compound & system & method & remark & result \\
\hline
gas-phase electron-impact dissociative ionization e + NF₂Br → NF₂⁺ + Br + 2e & - & ωB97M-V//ωB97X-D3(BJ) & not checked against measurements & thermochemical threshold energy at 0 K 12.47 eV \\
oxygen-deficient Al-doped rutile TiO₂ (2 Ti-site Al and 1 O vacancy in 16 f.u.) & most stable of the arrangements considered, (110) epilayer, 50% of the pseudomorphic strain on MoO₂, symmetry Cm, ideal rutile lattice directions, a no longer than b & DFT (LDA) & not checked against measurements; the rutile cell can't hold a distortion that may lower it; for one orientation of the dopants & lattice constant a 4.625 Å; lattice constant b 4.625 Å; lattice constant c 2.835 Å; volume per formula unit 30.32 Å³; largest deviation of a cell angle from 90° 0.2 degrees \\
H₂* dissociation to 2 H* on Ir(111) pre-covered with 23.3 B atoms/nm² & cell cross-section 1.03 nm^2 & rev-vdW-DF2 & not checked against measurements; the search may have missed a lower arrangement of the layer & reaction energy (each species adsorbed separately) -1.42 eV \\
gaseous (bis(trimethylsilyl)amido)diethylindium (InEt2(hmds)) & C atom (bonded to 3 H and Si; C-Si 1.88 Å; one of 4 alike), gas phase, single molecule & r²SCAN+rVV10 & - & bond length C-H 1.09 Å \\
model native oxide of W: a-WO₃, 4.1 OH nm⁻² & reaction O-H* + MoO2Cl2 → O-MoO2Cl* + HCl, 1.46 nm² surface unit cell, gas-phase pressure of 10 Pa & transition-state theory on rev-vdW-DF2//r²SCAN+rVV10 & not checked against measurements; one patch of a glass that a learned potential made; other bonds change too & Arrhenius activation energy of desorption of the gaseous product (250 °C) 0.31 eV; log10 of the rate constant of desorption of the gaseous product in s⁻¹ (250 °C) 13.0 \\
Rh(η4-C4H6)Cp/purge/CH₃CH₂I/purge/H₂/purge sequence for thermal ALD of Rh on Rh(111) & doses: 10 Pa for 2 s then 100 Pa for 10 s then 100 Pa for 10 s, with 5 s purges & a mean-field microkinetic model on r²SCAN+rVV10//rev-vdW-DF2 (worse than guessing on published processes) & this model missed its lab check; the precursor already loosens a ligand as it lands; the model has no sink for the precursor's carbon, so any that stays limits growth; the slab's lower magnetic state isn't used; self-limited growth & net Rh growth per cycle (200 °C) 1.1 atoms/nm²; net Rh growth per cycle (300 °C) 2.6 atoms/nm²; net Rh growth per cycle (400 °C) 2.0 atoms/nm² \\
a 3-atom Cu cluster on Pt(111) & lowest form found, unreacted with the surface & DFT-PBEsol & the same calculation in r2SCAN+rVV10 missed its lab check & binding energy per atom against isolated adatoms (positive if bound) 0.18 eV; energy to detach one atom as an isolated adatom 0.42 eV; energy per atom relative to the bulk metal 0.29 eV; binding energy per atom against free atoms (positive if bound) 3.78 eV \\
gas-phase dissociation Ni(CO)3(PMe3) → Ni(CO)2(PMe3) + CO & - & r²SCAN-D4//ωB97X-D3(BJ) & not checked against measurements & bond dissociation energy at 0 K 1.59 eV \\
the gas-phase reaction YCp3(CO) → YCp3 + CO & - & r²SCAN-D4//PBE0-D3(BJ) & not checked against measurements & bond dissociation enthalpy at 298 K 57.9 kJ/mol \\
cerium-doped Pca2_1 ZrO₂ (6.25% of cation sites) with the dopants filling neighbouring cation planes perpendicular to the polar c axis successively & Zr₃₀Ce₂O₆₄ cell, zero applied stress, homogeneous P reversal with polar → spacer and spacer → polar layer transformation & r²SCAN+rVV10 & not checked against measurements & switching barrier 29.8 meV per formula unit; energy of the reversed state relative to the start, with the dopants left in place -0.8 meV per formula unit; spontaneous polarization (half the charge switched along c) 50.8 μC/cm² \\
Co(cyclo[CCHCHCHCH]) adsorbed on Si-terminated CoSi2(111) & - & rev-vdW-DF2 & - & net Bader charge on the adsorbate -0.58 e; work function change on adsorption (one adsorbate per 1.12 nm²) -0.86 eV; highest harmonic wavenumber of the adsorbate 3144 cm-1 \\
amorphous InGaZnO₄ with a low mass density of 5.24 g cm⁻³ & Zn atom (bonded to 4 O; 3.42 Å from the defect) at interstitial H (charge +1; as a hydroxyl; nearest metals Zn at 2.4 Å, In at 2.6 Å, In at 2.9 Å, In at 3.1 Å and Ga at 3.2 Å) & DFT-r2SCAN & such values missed their lab check; a learned potential made the glass; the sign means little, as η is near 1 & quadrupole coupling C_Q of ⁶⁷Zn -13.6 MHz; field-gradient asymmetry η 0.93 \\